Simulation summary

TeSe [P3221], Sb substituting for Se, under +1.6% of biaxial strain in the (0001) plane, 1 in 12 by PBE+D3(BJ) => lattice constant c 11.00 Å, mean distance from the doped site to its 2 nearest neighbours 2.914 Å, change in volume per atom -0.025 %
(001) Pt2Mo-type VNi₂ surface [Immm], film 18.8 angstroms in thickness by r²SCAN => density of states within about 0.2 eV of the Fermi level 1.003 states/eV per atom